First-principles data

r2SCAN+rVV10 gives a C atom (in C4H10AlO; bonded to 3 H and Al) of the adsorbed product of the step AlMe2(OiPr) → AlMe(OiPr)* + Me* on bare Cu(111) surface (adsorbed at an areal density of 1.14/nm²) (remark: the product may have lower forms) a C-H bond distance of 1.09 angstrom, a C-Al bond distance of 1.95 angstrom and a height z (z = 0 at the top heavy atom of the adsorbate-free surface) of 3.7 angstrom.